compound, symmetry, case, method, remark, result, experimental value
CaLa2Sb2Te3, P4/nmm, (001) surface, r2SCAN+rVV10, -, γ_surf 0.4 J/m^2, -
trigonal BiSiAsO6, P312, "V_O^0, in the oxygen-rich limit", r2SCAN, -, E_f 3.8 eV, -
tetragonal TiNiAu, P4/nmm, -, vdW-DF-cx, -, total magnetic moment per atom 0.0 μB/atom, -
Mg6Cr2RhV9O24, P-1, -, r2SCAN+U, -, formation energy per atom -2.6 eV/atom, -
rhombohedral BaThAs2, R-3m, -, r2SCAN, -, volume 32 A^3/atom, -
La6CuW2O13Cl5, P-1, -, r2SCAN+rVV10, -, formation energy per atom -3.1 eV/atom, -
tetragonal Mg3Pd13Si2(115) slab, P4/mmm, -, PBEsol, -, vacuum work function 4.8 eV, -
rhombohedral KYTe2, R-3m, -, r2SCAN+rVV10, -, volume 35 A^3/atom, -
Cs2Ir5O10, P21/m, -, r2SCAN, -, formation energy per atom -1.0 eV/atom, -
monoclinic Cs2MgSiS4, P2/c, -, HSE06, -, volume 33 A^3/atom, -
famatinite (Cu3SbS4), -, -, HSE06+D3, -, total magnetic moment per atom 0.0 μB/atom, -
CuTe, P63mc, -, r2SCAN+rVV10, -, bulk modulus B 63 GPa, -
NaHfTi2Ta4Bi2, P4/mmm, -, r2SCAN, -, volume 21 A^3/atom, -
triclinic Zr24AsO47, P1, -, r2SCAN, -, crystallographic density Dx 5.84 g/cm3; formation energy with respect to competing phases 61 meV per atom; E_coh per atom 7.41 eV/atom, -
orthorhombic Hf3Ni2Si3, Cmcm, -, r2SCAN, -, theoretical Eg 0.0 eV, -
hexagonal Ti7S6, P63/mmc, -, r2SCAN+D4, -, total magnetic moment per atom 0.0 μB/atom, -
Sm3Sc(HO2)(SeO4)4(OH)3·4H2O, P1, -, r2SCAN+rVV10, -, crystallographic density Dx 4.20 g/cm3; formation energy with respect to competing phases 28 meV per atom, -
Pa4N5Te3, P4/nmm, -, r2SCAN, -, formation energy per atom -1.8 eV/atom, -
rhombohedral RuB2, R-3m, -, r2SCAN, -, crystallographic density Dx 7.63 g/cm3; formation energy with respect to competing phases 86 meV per atom; E_coh per atom 6.43 eV/atom; density of states at the Fermi level 0.51 per eV per atom, RuB2 (Pmmn): density = 7.567 g/cm³ (X-ray)
orthorhombic Th2Ge2SiTe, Amm2, -, r2SCAN, -, volume 25 A^3/atom, -
trigonal KLa5Zn2Ge2O6, P-3m1, -, r2SCAN, -, total magnetic moment per atom 0.0 μB/atom, -
tetragonal Hg5Ga2Se8(100) slab, I-4m2, -, r2SCAN, -, γ_surf 0.2 J/m^2, -
Sn7Ge15IrO44(PO4), P1, -, r2SCANh, -, volume 13 A^3/atom, -
triclinic Ca2Zr3O8(01-1) slab, P-1, -, r2SCAN, -, γ_surf 0.9 J/m^2, -
Zr5Sb3O, P63/mcm, (10-12) surface, r2SCAN, -, γ_surf 1.1 J/m^2, -
trigonal Al7O9, P-3, -, r2SCAN, -, total magnetic moment per atom 0.0 μB/atom, -
Zn3TeS2, Cc, -, r2SCAN+rVV10, -, bulk modulus B 69 GPa, -
LaEu2, R-3m, -, r2SCAN+rVV10, -, crystallographic density Dx 6.20 g/cm3; formation energy with respect to competing phases -2 meV per atom; E_coh per atom 3.01 eV/atom; density of states at the Fermi level 1.40 per eV per atom, -
trigonal Li2Ta7C6N2, P-3m1, -, r2SCAN, -, volume 11 A^3/atom, -
GaAlS3, P321, -, HSE06, -, theoretical Eg 2.8 eV, -
cubic NiSi2, Fm-3m, slab: large, RPBE, −0.91 eV on another face, RPBE adsorption energy of CO 0.01 eV, -
tetragonal YFe11B, P4/nmm, -, r2SCAN, -, total magnetic moment per atom 2.1 μB/atom, -